r2SCAN gives CaBi2O4 (space group C2/m) a mean O–neighbor distance (3 nearest neighbors) of 2.279 Å.